NH₂* + O* → NH* + OH* on the Si-terminated (101̄1) surface of hexagonal MoSi₂ | optB88-vdW//rev-vdW-DF2 (remark: not checked against measurements) | reaction energy for separately adsorbed reactants and products: 0.42 eV
the reaction N2H4* → NH2NH* + H* on Ir(111) | optB88-vdW//rev-vdW-DF2 (remark: not checked against measurements) | reaction energy for separately adsorbed reactants and products: -0.30 eV
reaction TiBr₂* + H* → TiBr* + HBr* on Si-terminated C54-TiSi₂(111) | optB88-vdW//rev-vdW-DF2 (remark: this method puts whole depositions too far uphill) | reaction energy for separately adsorbed reactants and products: 1.34 eV
clean stepped Si(001)-2×1 with rebonded SB steps, reaction Ge2H6(g) → Ge2H5* + H* (dissociative adsorption) at two neighbouring rebonded atoms at a step's foot (bare Si and bare Si), periodic surface cell, 4.73 nm² | RPBE//r²SCAN+rVV10 (remark: not checked against measurements; a structure isn't fully relaxed; its electronic state is in doubt; the steps were kept buckled, though a level form with spins is lower in some methods) | E_rxn (product vs. separated reactants): -1.81 eV
dissociation of adsorbed CH₃CH(CH₃)NCH into adsorbed CH₃CH(CH₃)NC and H on Ni(111) | RPBE//rev-vdW-DF2 (remark: not checked against measurements) | reaction energy for separately adsorbed reactants and products: -0.42 eV
reaction Ru(C2H5)Cp(CO)2* + O* → Ru(cyclo[CCHCHCHCH])(C2H5)(CO)2* + OH* on Ru(10-15) | optB88-vdW//rev-vdW-DF2 (remark: this method puts whole depositions too far uphill) | reaction energy for separately adsorbed reactants and products: -0.95 eV
bare TiN(100), reaction WCl5 → WCl4* + Cl* at a full inhibitor layer of butanethiol (bound by BuSH → C4H9S* + ½ H2; 5.6 per nm²), 1.78 nm² cell | optB88-vdW//r²SCAN+rVV10 (remark: not checked against measurements; other bonds change too; the inhibitors move aside, over an unknown barrier; the reference layer relaxed to a lower form) | ΔE_r for forming the adsorbed products from the non-interacting reactants: 0.91 eV
otherwise clean (2×1)-Si(001) with a lone P atom right below the active site, reaction GeH3* → GeH2* + H* (decomposition of an adsorbed fragment; the group's H moves to a surface Si atom that is three or more bonds from its site, and its Ge atom bonds to a surface Si atom that is two bonds from its site) at the two atoms of one dimer (Si-GeH3 and Si-H), periodic surface cell, 2.36 nm² | r²SCAN+rVV10 (remark: not checked against measurements; a bare dimer is flat rather than buckled in some state) | ΔE_rxn: -1.11 eV | reaction energy into the product at the optimal site identified: -1.28 eV
MoH(CO)(a) → MoH(a) + CO(a) on the molybdenum (110) surface | rev-vdW-DF2 (remark: this method puts whole depositions too far uphill) | reaction energy for separately adsorbed reactants and products: 0.53 eV
clean W(110), reaction [S]* + TaCl5 → Cl* + [S]TaCl4* at a full inhibitor layer of butanethiol (bound by BuSH → C4H9* + S* + ½ H2; 2.7 per nm²), simulation cell cross-section 1.48 nm² | optB88-vdW//r²SCAN+rVV10 (remark: not checked against measurements) | ΔE_r for forming the adsorbed products from the non-interacting reactants: -0.62 eV
CH₂-bridged OSG (SiCOH) with CH₂ at 25% of the bridging sites (modeled as Si₃₂C₁₆O₄₈H₃₂), reaction Si-C + H2O → Si-OH + H-C of one molecule with one Si-C bond, for one 1.84 Å Si–C bond selected for low transition-state energy, attacked Si coordinated by 2 O and 2 C, leaving C by 2 H and 2 Si, at 105°, 113° and 122° to the breaking bond | rev-vdW-DF2 on r²SCAN+rVV10 geometries (remark: the same calculation in r2SCAN+rVV10 missed its lab check on reaction energies; the glass is a bond-switching model) | net reaction energy E_rxn (reference: molecule in vacuum and empty glass matrix, negative values favorable): -0.48 eV
amorphous HfO2 with 6.7 OH per nm², reaction O-H* + Hf(MeCp)2Me2 → O-Hf(MeCp)2Me* + CH4 (Hf(MeCp)2Me2 = dimethylbis(methylcyclopentadienyl)hafnium) at a full inhibitor layer of (dimethylamino)trimethylsilane (bound by SiMe3(NMe2) + H* → SiC3H9* + C2H7N; 2.5 per nm²), 1.19 nm² cell | r²SCAN+rVV10 (remark: not checked against measurements; a surface atom is drawn up, over an unknown barrier; one patch of a glass that a learned potential made) | ΔE_r for forming the adsorbed products from the non-interacting reactants: -0.98 eV | E(separated products) − E(separated reactants): -0.76 eV
the reaction AlH2Br* → AlHBr* + H* on Al-terminated Al3Ti(110) | optB88-vdW//rev-vdW-DF2 (remark: this method puts whole depositions too far uphill) | reaction energy for separately adsorbed reactants and products: 0.08 eV
the reaction COH* → CO* + H* on Sc/Si-terminated ScSi(010) (axes c < a < b) | optB88-vdW//rev-vdW-DF2 (remark: not checked against measurements; the program warned about an electronic state) | reaction energy for separately adsorbed reactants and products: -1.46 eV
fluorinated silicate glass (SiOF) containing 7 at.% F (Si₃₆F₈O₆₈ cell), reaction Si-F + NH3 → Si-NH2 + HF of one molecule with one Si-F bond, one 1.58 Å bond taken as typical, bond lengths at the attacked Si: 1.58 Å to F and 1.60, 1.62, 1.62 Å to O, outgoing F attached to 1 Si | PBE0-D3(BJ) on r²SCAN+rVV10 geometries (remark: the same calculation in r2SCAN+rVV10 missed its lab check on reaction energies; the glass is a bond-switching model) | overall reaction energy from the separated molecule and glass to the reacted glass and gaseous by-product (negative if exothermic): 0.70 eV
surface step Rh(CH₂CHCHCH₂)* + O* → Rh* + CH₂CHCHCH₂O* on a Rh(211) surface | r²SCAN+rVV10//rev-vdW-DF2 (remark: this method puts whole depositions too far uphill; the slab's lower magnetic state isn't used) | reaction energy for separately adsorbed reactants and products: 0.65 eV
Cu₂O(100) with 5.6 bridging OH/nm² (model of native copper oxide), reaction O-H* + WCl5 → O-WCl4* + HCl, simulation cell cross-section 1.43 nm² | HSE06-D3(BJ)//r²SCAN+rVV10 (remark: not checked against measurements) | ΔE_r for forming the adsorbed products from the non-interacting reactants: -2.08 eV | E(separated products) − E(separated reactants): -1.82 eV | desorption energy E_des of the gas-phase product: 0.26 eV
H-passivated Si₀.₅Ge₀.₅(001)-(2×1) strained to the Si lattice constant (−2.0%), reaction H* + H* → H2(g) (recombinative desorption) at the two atoms of one dimer (Si-H and Ge-H), periodic surface cell, 2.36 nm² | r²SCAN+rVV10 (remark: not checked against measurements; one random arrangement of the alloy; other bonds change too; the surface rearranged as it relaxed) | reaction energy ΔE_r to the isolated products: 1.77 eV | energy change of reaction up to the adsorbed products: 1.72 eV | desorption energy E_des (gaseous product): 0.05 eV
bond-breaking step that turns adsorbed CH₃CHCHC(CH₃)O into adsorbed CH₃CCHC(CH₃)O plus hydrogen adatom on Co/Si-terminated CoSi(100) | optB88-vdW//rev-vdW-DF2 (remark: not checked against measurements) | reaction energy for separately adsorbed reactants and products: 0.68 eV
non-crystalline SiO₂ with 4.1 surface OH groups per square nanometer, reaction [C4H9O3P]H* + Mo(NtBu)2(NMe2)2 → [C4H9O3P]Mo(NtBu)2(NMe2)* + HNMe2 (Mo(NtBu)2(NMe2)2 = bis(tert-butylimido)bis(dimethylamido)molybdenum) at a full inhibitor layer of butylphosphonic acid (bound by BuPO3H2 + OH* → PC4H10O3* + H2O; 3.4 per nm²), less one molecule per cell,, simulation cell cross-section 1.45 nm² | optB88-vdW//r²SCAN+rVV10 (remark: not checked against measurements; a chelated product may be lower; one patch of a glass that a learned potential made; the slab has a lower form) | ΔE_r for forming the adsorbed products from the non-interacting reactants: -2.33 eV | E(separated products) − E(separated reactants): -0.90 eV
the reaction chain-C6* → CCCC* + C2* on Al/Ni-terminated NiAl(110), chain-C6: a chain of bare carbon atoms | RPBE//rev-vdW-DF2 (remark: not checked against measurements) | reaction energy for separately adsorbed reactants and products: 0.50 eV
bare AlAs(110) surface, reaction Be (adatom) + Al (top layer) → Be (top layer) + Al (adatom) (an adatom's exchange into the top layer), periodic surface cell, 1.36 nm² | RPBE//r²SCAN+rVV10 (remark: not checked against measurements) | ΔE_rxn: -0.28 eV
NH₂/NH-terminated amorphous Si₃N₄ (4.3 NH₂/nm², 4.3 NH/nm²), reaction [CHO2]* + Mo(CO)6 → [CHO2]Mo(CO)5* + CO at a full inhibitor layer of HCOOH (bound by HCOOH + NH2* → CHO2* + NH3; 4.3 per nm²), simulation cell cross-section 1.16 nm² | optB88-vdW//r²SCAN+rVV10 (remark: not checked against measurements; its edge-sharing tetrahedra may be unusually reactive; one patch of a glass that a learned potential made; the slab has a lower form) | ΔE_r for forming the adsorbed products from the non-interacting reactants: 0.09 eV
dissociation of Zn(acac)* into Zn* and acac* on Co(0001), acac: acetylacetonate | optB88-vdW//rev-vdW-DF2 (remark: this method puts whole depositions too far uphill) | reaction energy for separately adsorbed reactants and products: -0.03 eV